Calculated properties

Crystal	Case	Functional	Remark	Quadrupole coupling C_Q of ⁶⁷Zn [MHz]
InGaZnO4 quenched into the amorphous state at 3 K ps⁻¹	Zn atom (bonded to 4 O at 1.86 to 2.08 Å), pristine, quenched model 3	r2SCAN with semicore states	such values missed their lab check; a learned potential made the glass; the sign means little, as η is near 1	33.2